Q: What does RPBE//rev-vdW-DF2 give for CH3(ads) on Rh(111) at a preadsorbed hfac coverage of 1.3 nm⁻² (1.57 nm² cell, hfac: hexafluoroacetylacetonate) (remark: the same calculation in rev-vdW-DF2 missed its lab check on clean surfaces; the clean surface's cell may differ in width)?
A: The change in adsorption energy from the clean surface (positive if weaker) is -0.10 eV.

Q: What does rev-vdW-DF2 give for OH(ads) on Ir(211) at a preadsorbed hfac coverage of 1.6 nm⁻² (1.82 nm² cell, hfac: hexafluoroacetylacetonate) (remark: this method missed its lab check on clean surfaces; the clean surface's cell may differ in width)?
A: The change in adsorption energy from the clean surface (positive if weaker) is 0.03 eV.